First-principles data

Compound  Space group  System  Method  Remark  Result
dhcp Al  P6_3/mmc, hexagonal  +2.25% shear, axes [1-100] and [11-20]  DFT (PBE)  -  lowest optical phonon at the zone centre (negative if imaginary) 79.46 cm⁻¹
CdFe2O4  I4_1/amd, tetragonal  under biaxial strain of -1% in the (001) plane  DFT (PBEsol)  -  strain normal to the (001) plane 1.347 %
PbTaO3  Pm-3m, cubic  -  DFT (PBEsol)  -  lowest optical phonon at the zone centre (negative if imaginary) 56.90 cm⁻¹
LuIn2Ge  P4/mmm, tetragonal  -  revTPSS  doubtful: it includes the strain energy of another functional's geometry  formation energy -0.4 eV/atom